Computed values

crystal  space group  functional  result
LiCo6P4  P-6m2  r2SCAN  maximum atomic magnetic moment μ_max 0.64 μB; μ_0M 0.00 T; spin polarization ratio at the Fermi energy (absolute value) 0.0 %; energy of the lowest non-ferromagnetic order relative to the ferromagnetic state -9 meV per magnetic atom
CaFeAlTe4  P3m1  PBE  maximum atomic magnetic moment μ_max 3.10 μB; μ_0M 0.00 T; energy of the lowest non-ferromagnetic order relative to the ferromagnetic state -315 meV per magnetic atom